| Crystal | Space group | Functional | Mean atomic volume [Å³/atom] |
|---|---|---|---|
| TiNb3Ga2 | Cmmm | PBEsol | 16 |